Crystal	Symmetry	Case	Theory	Result
Ac1 Ge3	P6_3/mmc	hydrogen interstitial	DFT (r2SCAN)	binding energy of one added H atom -0.61 eV; volume that one added H atom takes up 7.2 Å³; change of the cell's net moment with one H atom added 0.00 μB
Al9 Cs1 Mg7 N16 Sr3	P1	-	DFT (r2SCAN)	energy of formation -1.24 eV per atom
Ba1 La1 Os2 S1 Sn1 Zr3	P4/nmm	-	DFT (PBEsol)	net moment 0.00 μB per atom
Br2 C1 Y2	P-3m1	-	hybrid DFT (HSE06)	calculated band gap 1.56 eV
Co1 Ge2 Sr1(1 5 0) slab	Cmcm	-	DFT (r2SCAN)	work function 3.38 eV
As2 Cs2 Ga1 Li1	P-4m2	-	HSE06+D3	energy of formation -0.67 eV per atom
discandium carbide (Sc2C)	R-3m	(10-17) facet	DFT (r2SCAN)	surface energy 1.26 J/m²
In1 O3 Sb1	R-3	-	rev-vdW-DF2	volume 17.0 Å³ per atom